DFT (PBEsol) run on polar orthorhombic (Pca21) ZrO2 with Al on 6.25% of the cation sites and compensating vacancies on 1.56% of the O sites, Zr30Al2O63 SQS (one configuration), (111) film strained biaxially by +1%, collective polarization reversal, anions crossing the cation planes, Pbcm-mediated (remark: not checked against measurements) finished: ferroelectric switching barrier = 140.3 meV per formula unit, energy offset of the reversed-polarization state from the starting state, without dopant migration = 16.7 meV per formula unit, Ps along c (ΔP/2) = 73.7 μC/cm²
r2SCAN+rVV10 run on polar orthorhombic (Pca21) Hf0.5Zr0.5O2 with Cr on 6.25% of the cation sites and compensating vacancies on 1.56% of the O sites, 0 GPa, one Hf15Zr15Cr2O63 quasirandom supercell, spatially uniform +P to −P switching, tetragonal pathway (remark: not checked against measurements; the tetragonal structure is distorted) finished: ferroelectric switching barrier = 74.6 meV per formula unit, energy offset of the reversed-polarization state from the starting state, without dopant migration = 28.9 meV per formula unit, Ps along c (ΔP/2) = 48.2 μC/cm²
DFT-LDA run on polar orthorhombic (Pca21) ZrO2, (111) film at -2% biaxial strain, uniform polarization reversal with the polar and spacer layers swapping roles (remark: not checked against measurements) finished: ferroelectric switching barrier = 31.7 meV per formula unit, Ps along c (ΔP/2) = 60.5 μC/cm²
r2SCAN+rVV10 run on wurtzite AlN doped with 8.33% Gd on the cation sites, (0001) film, in-plane biaxial strain -3%, a single quasi-random Al44Gd4N48 configuration, best (lowest) unconstrained path found for reversing P in 48 f.u. (remark: not checked against measurements) finished: ferroelectric switching barrier = 73.9 meV per formula unit
r2SCAN+rVV10 run on polar orthorhombic (Pca21) ZrO2 with Nd on 6.25% of the cation sites and compensating vacancies on 1.56% of the O sites, zero stress, single Zr30Nd2O63 SQS, homogeneous polarization switching via Pbcm, O ions crossing the cation planes (remark: not checked against measurements) finished: ferroelectric switching barrier = 125.1 meV per formula unit, energy offset of the reversed-polarization state from the starting state, without dopant migration = 4.3 meV per formula unit, Ps along c (ΔP/2) = 65.7 μC/cm²
DFT (PBEsol) run on wurtzite GaN with Mg on 6.25% of the cation sites and compensating vacancies on 2.08% of the N sites, σ = 0, Ga45Mg3N47 SQS (one configuration), lowest path found for P reversal of 48 f.u., no constraint on the path (remark: not checked against measurements) finished: ferroelectric switching barrier = 94.2 meV per formula unit
DFT-LDA run on polar o-HfO2 co-doped on the cation sublattice with Gd (12.5%) and Ta (12.5%), zero stress, single Hf24Gd4Ta4O64 SQS, homogeneous polarization switching via Pbcm, O ions crossing the cation planes (remark: not checked against measurements) finished: ferroelectric switching barrier = 140.8 meV per formula unit, energy offset of the reversed-polarization state from the starting state, without dopant migration = 0.6 meV per formula unit, Ps along c (ΔP/2) = 67.0 μC/cm²
DFT-LDA run on polar orthorhombic (Pca21) ZrO2 with Lu on 12.5% of the cation sites and Nb on 12.5% of the cation sites, stress-free, one quasi-random Zr24Lu4Nb4O64 cell, uniform polarization reversal through the tetragonal structure (remark: not checked against measurements) finished: ferroelectric switching barrier = 34.3 meV per formula unit, energy offset of the reversed-polarization state from the starting state, without dopant migration = -1.1 meV per formula unit, Ps along c (ΔP/2) = 57.0 μC/cm²
DFT (r2SCAN) run on wurtzite GaN doped with 4.17% Er on the cation sites, unstressed, one Ga46Er2N48 SQS, uniform polarity inversion across the flat-layer hexagonal state (remark: not checked against measurements) finished: ferroelectric switching barrier = 461.3 meV per formula unit, energy offset of the reversed-polarization state from the starting state, without dopant migration = 0.0 meV per formula unit, Ps along c (ΔP/2) = 130.8 μC/cm²
DFT (PBEsol) run on Pca2_1 ZrO2:Si with 6.25% Si on the cation sublattice and 1.56% uncompensated O vacancies on the O sublattice, 0 GPa, one Zr30Si2O63 quasirandom supercell, spatially uniform +P to −P switching, tetragonal pathway (remark: not checked against measurements) finished: ferroelectric switching barrier = 26.4 meV per formula unit, energy offset of the reversed-polarization state from the starting state, without dopant migration = 21.1 meV per formula unit, Ps along c (ΔP/2) = 45.3 μC/cm²
r2SCAN+rVV10 run on wurtzite GaN with 2.08% Be on the cation sublattice and 2.08% O on the anion sublattice, unstressed, one Ga47BeN47O SQS, uniform polarity inversion across the flat-layer hexagonal state (remark: not checked against measurements) finished: ferroelectric switching barrier = 477.4 meV per formula unit, energy offset of the reversed-polarization state from the starting state, without dopant migration = 0.0 meV per formula unit, Ps along c (ΔP/2) = 133.8 μC/cm²
HSE06 on r2SCAN+rVV10 geometries run on wurtzite Ga0.75Sc0.25N doped with 12.5% In on the cation sites, σ = 0, Ga30Sc12In6N48 SQS (one configuration), lowest path found for P reversal of 48 f.u., no constraint on the path (remark: not checked against measurements) finished: ferroelectric switching barrier = 84.7 meV per formula unit
r2SCAN+rVV10 run on polar orthorhombic (Pca21) Hf0.5Zr0.5O2 with Ca on 3.12% of the cation sites and compensating vacancies on 1.56% of the O sites, (111) film at -2% biaxial strain, one quasi-random Zr16Hf15CaO63 cell, uniform polarization reversal with oxygen crossing the cation planes, through Pbcm (remark: not checked against measurements) finished: ferroelectric switching barrier = 135.9 meV per formula unit, energy offset of the reversed-polarization state from the starting state, without dopant migration = 1.6 meV per formula unit, Ps along c (ΔP/2) = 64.5 μC/cm², Ps along the film normal = 38.5 μC/cm²
DFT (r2SCAN) run on polar o-phase of HfO2 (space group Pca2_1) doped with Ta at 12.5% of cation sites and charge-balanced by vacancies on 3.12% of cation sites, all stresses relaxed to zero, one SQS model Hf27Ta4O64, homogeneous (not domain-wall) switching with polar and spacer layers swapped (remark: not checked against measurements) finished: ferroelectric switching barrier = 36.2 meV per formula unit, energy offset of the reversed-polarization state from the starting state, without dopant migration = -10.4 meV per formula unit, Ps along c (ΔP/2) = 52.2 μC/cm²
HSE06 on r2SCAN+rVV10 geometries run on Pca2_1 Hf0.5Zr0.5O2:Al with 6.25% Al on the cation sublattice and 1.56% compensating plus 3.12% uncompensated V_O on the O sublattice, σ = 0, Hf15Zr15Al2O61 SQS (one configuration), lowest path found for P reversal of 32 f.u., no constraint on the path (remark: not checked against measurements; the saddle is unconfirmed; a path that begins at a vacancy wasn't tried) finished: ferroelectric switching barrier = 74.2 meV per formula unit
r2SCAN+rVV10 run on polar o-HfO2 co-doped on the cation sublattice with Lu (6.25%) and Nb (6.25%), zero stress, single Hf28Lu2Nb2O64 SQS, homogeneous polarization switching via Pbcm, O ions crossing the cation planes (remark: not checked against measurements) finished: ferroelectric switching barrier = 158.6 meV per formula unit, energy offset of the reversed-polarization state from the starting state, without dopant migration = 0.9 meV per formula unit, Ps along c (ΔP/2) = 67.7 μC/cm²
r2SCAN+rVV10 run on wurtzite AlN doped with 50% Sc on the cation sites, unstressed, one Al24Sc24N48 SQS, uniform polarity inversion across the flat-layer hexagonal state (remark: not checked against measurements) finished: ferroelectric switching barrier = 17.1 meV per formula unit, energy offset of the reversed-polarization state from the starting state, without dopant migration = 2.0 meV per formula unit
r2SCAN+rVV10 run on polar o-HfO2 co-doped on the cation sublattice with Y (6.25%) and Nb (6.25%), all stresses relaxed to zero, one SQS model Hf28Y2Nb2O64, homogeneous (not domain-wall) switching with polar and spacer layers swapped (remark: not checked against measurements; another path to the same state is lower) finished: ferroelectric switching barrier = 81.5 meV per formula unit
DFT-LDA run on polar o-HfO2 with 6.25% of the cations replaced by Ce, uniform switching with polar-spacer interchange, (001) film, ε_biax = -1%, one quasirandom Hf30Ce2O64 cell (remark: not checked against measurements) finished: ferroelectric switching barrier = 63.5 meV per formula unit, energy offset of the reversed-polarization state from the starting state, without dopant migration = 0.0 meV per formula unit, Ps along c (ΔP/2) = 56.4 μC/cm²
DFT (PBEsol) run on polar o-HfO2 with 3.12% of the cations replaced by Ce, zero stress, single Hf31CeO64 SQS, homogeneous polarization switching via Pbcm, O ions crossing the cation planes (remark: not checked against measurements) finished: ferroelectric switching barrier = 168.7 meV per formula unit, energy offset of the reversed-polarization state from the starting state, without dopant migration = -0.1 meV per formula unit, Ps along c (ΔP/2) = 68.4 μC/cm²
HSE06 on r2SCAN+rVV10 geometries run on polar orthorhombic Hf0.5Zr0.5O2 (space group Pca2₁), (001) film, in-plane biaxial strain +1%, a single quasi-random Hf16Zr16O64 configuration, best (lowest) unconstrained path found for reversing P in 32 f.u. (remark: not checked against measurements; the path passes a structure below both polar states; the saddle is unconfirmed) finished: ferroelectric switching barrier = 11.8 meV per formula unit
r2SCAN+rVV10 run on polar orthorhombic (Pca21) Hf0.5Zr0.5O2 with Sc on 6.25% of the cation sites and compensating vacancies on 1.56% of the O sites, (111)-oriented film at +2% epitaxial strain, biaxial, one Hf15Zr15Sc2O63 special quasirandom structure, uniform switching through the t-phase (remark: not checked against measurements) finished: ferroelectric switching barrier = 34.7 meV per formula unit, energy offset of the reversed-polarization state from the starting state, without dopant migration = 6.8 meV per formula unit, Ps along c (ΔP/2) = 44.8 μC/cm², Ps along the film normal = 25.4 μC/cm²
r2SCAN+rVV10 run on Ga–Sc co-doped polar o-phase Hf0.5Zr0.5O2 (Pca2_1) with Ga on 3.12% and Sc on 3.12% of cation sites, compensated by vacancies on 1.56% of O sites, σ = 0, Hf15Zr15GaScO63 SQS (one configuration), lowest path found for P reversal of 32 f.u., no constraint on the path (remark: not checked against measurements) finished: ferroelectric switching barrier = 44.8 meV per formula unit
DFT (PBEsol) run on wurtzite ZnO with Cd on 25% of the cation sites, stress-free, one quasi-random Zn36Cd12O48 cell, lowest unconstrained path found for polarization reversal in 48 formula units (remark: not checked against measurements) finished: ferroelectric switching barrier = 51.8 meV per formula unit